First-principles data

Y2N in R-3m was studied in PBEsol, where its DOS within ~0.2 eV of E_F equals 1.063 states/eV per atom. D022 VNi3 in I4/mmm was studied in LAK (remark: doubtful: the average over energy may be far from the value at the Fermi level itself, and can even change the other way), where its DOS within ~0.2 eV of E_F equals 0.638 states/eV per atom. Within LDA, Y2PtCu in Fm-3m (on the lattice of Y2PtAg) is found to have a DOS within ~0.2 eV of E_F of 0.650 states/eV per atom and a mean Fermi velocity ⟨v_F⟩ of 5.300 10⁵ m/s. CaY2Ru in P4/mmm was studied in MS-B86bl, where its DOS within ~0.2 eV of E_F equals 0.670 states/eV per atom. PtRhCu2 in Fm-3m was studied in WC, where its DOS within ~0.2 eV of E_F equals 1.671 states/eV per atom, its mean Fermi velocity ⟨v_F⟩ equals 2.216 10⁵ m/s, its spin polarisation of the electronic states near the Fermi level equals -15.59 % and its largest atomic spin magnetic moment equals 0.341 μ_B. In5N2P2As in R3m (+0.8% biaxial strain in the (0001) plane) was studied in r2SCAN, where its DOS within ~0.2 eV of E_F equals 0.072 states/eV per atom, its strain energy equals 1.283 meV atom⁻¹ and its mean biaxial stress (tension positive) equals 1.141 GPa. Within PBEsol, A15 Fe ((001)-plane biaxial strain: +1.2%) is found to have a DOS within ~0.2 eV of E_F of 1.223 states/eV per atom, a spin polarisation of the electronic states near the Fermi level of 47.77 %, a largest atomic spin magnetic moment of 2.167 μ_B, a strain energy of 4.634 meV atom⁻¹ and a mean biaxial stress (tension positive) of 5.529 GPa. Experimentally, unstrained Fe (γ (fcc)) has an ordered moment of 0.7 μB (for Fe, precipitates in fcc copper, 1.5-4.6 K, neutron diffraction). Within PBEsol, Zr3Mo in Immm is found to have a DOS within ~0.2 eV of E_F of 1.142 states/eV per atom and a mean Fermi velocity ⟨v_F⟩ of 3.669 10⁵ m/s. Within vdW-DF3-opt1, Ge4AsP3 in I4mm is found to have a DOS within ~0.2 eV of E_F of 0.241 states/eV per atom. Within WC, NiPdZn2As2 in P-4m2 is found to have a DOS within ~0.2 eV of E_F of 0.348 states/eV per atom. Within PBEsol, Pt2CdAl in P4/mmm is found to have a DOS within ~0.2 eV of E_F of 0.293 states/eV per atom, a shear modulus (VRH average) of 53.82 GPa, a polycrystalline Young's modulus (Hill) of 146.6 GPa, a C11 of 255.1 GPa, a C12 of 120.1 GPa and a C13 of 154.9 GPa. Within r2SCAN, Co2ZrGe2 in I4/mmm (-1.6% biaxial strain in the (110) plane) is found to have a DOS within ~0.2 eV of E_F of 0.546 states/eV per atom, a strain energy of 8.332 meV atom⁻¹ and a mean biaxial stress (tension positive) of -5.981 GPa. YTi2Mn3 in P4/mmm was studied in mBEEF (remark: doubtful: the cell isn't fully relaxed), where its DOS within ~0.2 eV of E_F equals 1.084 states/eV per atom, its spin polarisation of the electronic states near the Fermi level equals -43.18 % and its largest atomic spin magnetic moment equals 3.655 μ_B. Mo2Si in P4/nmm was studied in vdW-DF-cx, where its DOS within ~0.2 eV of E_F equals 0.760 states/eV per atom. Sc2MnIr2Sn in P-3m1 was studied in PBEsol+SOC, where its DOS within ~0.2 eV of E_F equals 0.590 states/eV per atom, its largest atomic spin magnetic moment equals 3.581 μ_B and its maximum magnitude of the site-projected orbital moment equals 0.020 μ_B. Within PBEsol, PdCu4 in I4/m is found to have a DOS within ~0.2 eV of E_F of 0.325 states/eV per atom. CaAgCuSi2 in I-4m2 was studied in r2SCAN-L, where its DOS within ~0.2 eV of E_F equals 0.286 states/eV per atom. Nb3MoRu2 in Cmmm (+1.5% biaxial strain in the (001) plane, other dimensions held) was studied in PBEsol, where its DOS within ~0.2 eV of E_F equals 0.793 states/eV per atom, its strain energy equals 12.10 meV atom⁻¹ and its mean biaxial stress (tension positive) equals 7.907 GPa. HfPtPdZn in I-4m2 was studied in optB88-vdW, where its DOS within ~0.2 eV of E_F equals 0.388 states/eV per atom and its mean Fermi velocity ⟨v_F⟩ equals 3.047 10⁵ m/s. LaZn4 in I4/mmm (using the LaAu4 cell parameters) was studied in HSE06, where its DOS within ~0.2 eV of E_F equals 0.279 states/eV per atom. ZrTiSi4 in Amm2 was studied in TM, where its DOS within ~0.2 eV of E_F equals 0.226 states/eV per atom. Within r2SCAN, Ni4TiGe3 in Im-3m is found to have a DOS within ~0.2 eV of E_F of 0.708 states/eV per atom. Within PBEsol, Ba2SnGe in Amm2 ((001)-plane biaxial strain: +2.25%) is found to have a DOS within ~0.2 eV of E_F of 0.357 states/eV per atom, a mean Fermi velocity ⟨v_F⟩ of 2.929 10⁵ m/s, a strain energy of 6.287 meV atom⁻¹ and a mean biaxial stress (tension positive) of 1.324 GPa. Within LDA, Fe5Ga in Cmmm ((001)-plane biaxial strain: -1.6%) is found to have a DOS within ~0.2 eV of E_F of 0.937 states/eV per atom, a spin polarisation of the electronic states near the Fermi level of -12.33 % and a largest atomic spin magnetic moment of 2.268 μ_B.